First-principles data

junction between In0.625Al0.0625Ga0.3125P and AlxGa1−xAs (x = 0.8125), pseudomorphic on GaAs(001)
functional: HSE06 + spin-orbit coupling
barrier height for electrons going from In0.625Al0.0625Ga0.3125P to Al0.8125Ga0.1875As: 0.140 eV
barrier height for holes going from In0.625Al0.0625Ga0.3125P to Al0.8125Ga0.1875As: -0.010 eV
calculated bandgap of In0.625Al0.0625Ga0.3125P: 1.837 eV
calculated bandgap of Al0.8125Ga0.1875As: 1.967 eV

WSeS on ZrS2
functional: r²SCAN+rVV10 with HSE06 band edges
barrier height for electrons going from ZrS2 to WSeS: 0.989 eV

P21 HZO(001)/Fm-3m zirconium nitride (100) interface
functional: r²SCAN+rVV10
remark: carriers leaked into the film; this method missed its lab check
optical dielectric constant of the film along the surface normal: 4.79

R3m InSe(0001) on I-42d SiO2(001)
functional: r²SCAN+rVV10 with HSE06 band edges
barrier height for holes going from InSe to SiO2: 3.49 eV
barrier height for electrons going from SiO2 to InSe: -3.21 eV